DFT-HSE06 run on oxygen interstitial close to the SiO2/Si3N4 interface, 0.5 Å into the amorphous SiO2 from interface 2, bonded to 2 Si at charge +2, bonded to 2 Si at charge -2 (remark: one site in one model; includes a wider rearrangement of the stack; this method missed its lab check; includes rebonding) finished: optical (vertical) transition level ε_opt(+1→0) with respect to the valence band maximum of amorphous Si3N4 = 2.46 eV, relaxation energy after the vertical transition from charge +1 to 0 = 1.26 eV, configuration-coordinate difference ΔQ between the +1 and 0 charge states = 13.3 amu^½ Å